Simulation summary

zirconium cobalt ruthenium silicide (ZrCoRuSi<sub>2</sub>) in I-4m2, no. 119 by DFT-r2SCAN => width of hyperbolic range 0.00 eV, mean interband ε2 from 800 to 2500 nm 27
Ca3NiPd in P21/m by DFT-r2SCAN => permittivity at 633 nm (ε1) -7.5, permittivity at 633 nm (ε2) 12
BaPtAuSb2 in P21/m by r²SCAN+rVV10 => plasma frequency 3.71 eV, rms Fermi velocity 5.19 ×10⁵ m/s, resistivity times mean free path 20.2 ×10⁻¹⁶ Ω m², lowest plasma frequency 2.49 eV, highest plasma frequency 4.45 eV, resistivity times mean free path along best axis 14.7 ×10⁻¹⁶ Ω m²
AlSeCl7 in P1, no. 1 by r²SCAN+rVV10 => electron mass (at 16° from the normal to the ab plane) 9.6 m_e, electron mass (at 16° from a) 19 m_e, electron mass (at 3° from the normal to the ac plane) 37 m_e
CsRb<sub>2</sub>SbSe<sub>4</sub> in I-4, no. 82 by r²SCAN + SOC => valence spin splitting 3 meV, valence spin splitting coefficient α 0.07 eV Å, conduction spin splitting 0.00 meV
Ru-Rh compound Ru<sub>5</sub>Rh<sub>3</sub> in Pmm2, no. 25 by DFT-r2SCAN => width of hyperbolic range 0.00 eV, mean interband ε2 from 800 to 2500 nm 79
potassium manganese titanium sulfide (K<sub>2</sub>MnTiS<sub>4</sub>) in Fddd, no. 70 by r²SCAN+rVV10 => hole mass (along a) 1.2 m_e, hole mass (along c) 20 m_e, hole mass (along b) 20 m_e
Ca-Zn-In-Al compound Ca<sub>2</sub>Zn<sub>4</sub>In<sub>3</sub>Al in P-4m2, no. 115 by DFT-r2SCAN => reflectance (450 nm) 57 %, reflectance (550 nm) 60 %, reflectance (633 nm) 59 %, reflectance (650 nm) 58 %
HfNi15Sn4 in P4/mmm by DFT-r2SCAN => electrons per atom (filled shells, Sn 5p) 2.9, band centre from the Fermi level (filled shells, Sn 5p) -4.53 eV
Sr-La-Bi compound Sr<sub>3</sub>LaBi<sub>3</sub> in P2<sub>1</sub>3, no. 198 by r²SCAN+rVV10 => energy of formation -1.20 eV per atom
Er-Pd-Ga compound ErPdGa in Pnma, no. 62 by DFT-r2SCAN => volume 19.0 Å³ per atom
Y2CuAu in Amm2 by DFT-r2SCAN => absorption of a small sphere in water (400 to 700 nm) 30 μm²/μm³, absorption of a small sphere in water (700 to 1350 nm) 5.6 μm²/μm³
CaIrZnIn in Cmc21 by DFT-r2SCAN => resistivity times mean free path along worst axis 50.1 ×10⁻¹⁶ Ω m²
rubidium copper nickel chloride (Rb<sub>3</sub>Cu<sub>2</sub>NiCl<sub>9</sub>) in P-3m1, no. 164 by r²SCAN+U => field gradient Vzz (Cu) 0.05 ×10²¹ V/m², field gradient's asymmetry (Cu) 0.00, quadrupole coupling size (Cu) 0.247 MHz, highest NQR line (Cu) 0.123 MHz, field gradient Vzz (Ni) 0.01 ×10²¹ V/m²
Eu<sub>2</sub>O<sub>2</sub>Te in I4/mmm, no. 139 by DFT-r2SCAN => bulk modulus 54 GPa
barium silver arsenide (BaAg<sub>8</sub>As<sub>4</sub>) in I4/m, no. 87 by DFT-r2SCAN => absorption of a small sphere in water (400 to 700 nm) 14 μm²/μm³, absorption of a small sphere in water (700 to 1350 nm) 7.5 μm²/μm³
Zr-Ti-Ru compound ZrTiRu in Cmcm, no. 63 by DFT-r2SCAN => resistivity times mean free path along worst axis 21.3 ×10⁻¹⁶ Ω m²
WNi12Al3 in P4/mmm by DFT-r2SCAN => states at the Fermi level 0.35 per eV per atom
Cr2ZrTaO8 in Cmmm by r²SCAN+U => plasma frequency 1.60 eV, rms Fermi velocity 2.05 ×10⁵ m/s, resistivity times mean free path 41.2 ×10⁻¹⁶ Ω m², lowest plasma frequency 1.47 eV, highest plasma frequency 1.75 eV, resistivity times mean free path along best axis 34.0 ×10⁻¹⁶ Ω m²
Cu-Au-Zn compound Cu<sub>3</sub>Au<sub>3</sub>Zn in P6<sub>3</sub>/m, no. 176 by DFT-r2SCAN => electrons per atom (filled shells, Cu 3d) 9.8, band centre from the Fermi level (filled shells, Cu 3d) -2.65 eV, electrons per atom (filled shells, Au 5d) 9.8, band centre from the Fermi level (filled shells, Au 5d) -4.88 eV, electrons per atom (filled shells, Zn 3d) 10, band centre from the Fermi level (filled shells, Zn 3d) -7.73 eV
vanadium cobalt iridium silicide (V<sub>2</sub>CoIrSi<sub>2</sub>) in Pm, no. 6 by DFT-r2SCAN => mean Bader basin volume (V) 9.9 Å³, mean Bader basin volume (Co) 14.6 Å³, mean Bader basin volume (Ir) 23.0 Å³, mean Bader basin volume (Si) 14.2 Å³
Cr-Pd-Al compound CrPdAl<sub>2</sub> in P4/mmm, no. 123 by DFT-r2SCAN => wavelength (dip in reflectance) 530 nm, reflectance (dip in reflectance) 45 %
RbPbVBr6 in C2 by r²SCAN+U+rVV10 shifted to the HSE06 gap => refractive index at 589 nm (nearly perpendicular to the ab plane) 1.93, refractive index at 589 nm (along b) 2.23, refractive index at 589 nm (at 4° from a) 2.24
strontium iron gold oxide (Sr<sub>2</sub>FeAuO<sub>6</sub>) in C2/m, no. 12 by r²SCAN+U => bulk over shear modulus 5.80, longitudinal sound speed 5.28 km/s, transverse sound speed 1.98 km/s, mean sound speed 2.24 km/s, Debye temperature 289 K, minimum lattice thermal conductivity 0.96 W/(m K)